{"compound": "platinum thermal ALD on Pt(111), precursor Pt(CH₂CHCH₂)₂, second reactant NH₃, third reactant H₂", "system": "doses: 10 Pa for 2 s then 100 Pa for 10 s then 100 Pa for 10 s, with 5 s purges", "method": "a mean-field microkinetic model on RPBE//rev-vdW-DF2 (worse than guessing on published processes)", "remark": "this model missed its lab check; the precursor already loosens a ligand as it lands; the model has no sink for the precursor's carbon, so any that stays limits growth; self-limited growth, with solid C favoured", "net per-cycle Pt growth at 200 °C [atoms/nm²]": 1.2}